DFT results

Calculations on a neutral Mo vacancy in NaMo6Se8 (space group R-3) (30-atom cell) with DFT-HSE06 (remark: doubtful: the average over energy may be far from the value at the Fermi level itself, and can even change the other way) yield an average DOS within approximately ±0.4 eV of the Fermi level of 0.267 states/eV per atom.